DFT results

formula, method, remark, hopping diffusion barrier in the easiest direction [eV]
single carbon atom on the (100) face of palladium, r²SCAN+rVV10, this method missed its lab check on barriers; the saddle lies beneath the surface; the slab's magnetism may be an artefact, 1.130